{"formula": "m-ZrO₂", "case": "interstitial O adjacent to H at an interstitial site, charge 0, spin 1/2, about C1 symmetry, nucleus: Zr with 8 O at 2.06 to 2.31 Å, 2.2 Å from the atom with the most spin", "xc": "PBEsol on HSE06 geometries", "remark": "this charge is never the stable one; the isotropic part lacks core polarization", "axial ⁹¹Zr hyperfine coupling b (A∥ = a + 2b) [MHz]": 0.61}
{"formula": "HfZrO₄", "sg": "#7", "case": "N at an interstitial site, polar orthorhombic phase, Hf and Zr in alternate (001) planes, charge +2, spin 1/2, about C1 symmetry, nucleus: Zr with 6 O at 2.06 to 2.25 Å and 1 N at 2.16 Å, 2.16 Å from the atom with the most spin", "xc": "DD-PBE0 on HSE06 geometries", "remark": "the isotropic part lacks core polarization", "axial ⁹¹Zr hyperfine coupling b (A∥ = a + 2b) [MHz]": -0.56}
{"formula": "ZrSiO4", "sg": "I41/amd", "case": "vacancy of Zr, charge +1, spin 1/2, about C1 symmetry, nucleus: Zr with 8 O at 2.00 to 2.38 Å, 2.38 Å from the atom with the most spin", "xc": "DD-PBE0 on HSE06 geometries", "remark": "the state is in doubt; the isotropic part lacks core polarization", "axial ⁹¹Zr hyperfine coupling b (A∥ = a + 2b) [MHz]": 0.32}